Simulation summary

monoclinic BaSrMg2S4 in Cm by r2SCAN+rVV10 => static dielectric constant 11.4
Th2Si(P2O7)3 in P21 by r2SCAN => static dielectric constant 7.9